Calculated properties

r2SCAN+rVV10//rev-vdW-DF2 gives the surface dissociation step CHCCHCC* + * → CCCHCC* + H* on Al/Ni-terminated NiAl(110) (remark: the same calculation in rev-vdW-DF2 missed its lab check) an activation barrier relative to the adsorbed reactant of 0.91 eV.
r2SCAN+rVV10 predicts that free-standing wz-AlN(0001) (bulk space group P6_3mc, thickness of 4 cation layers) (2×2 cell, with 1 × (N³⁻ added on the positive face and N³⁻ taken off on the negative face) per 33 Å² cell) (remark: not checked against measurements) has an interlayer spacing between cation layers 1 and 2 (numbered from the positively polarized surface) of 2.477 Å, an interlayer spacing between cation layers 2 and 3 (numbered from the positively polarized surface) of 2.483 Å and an interlayer spacing between cation layers 3 and 4 (numbered from the positively polarized surface) of 2.459 Å.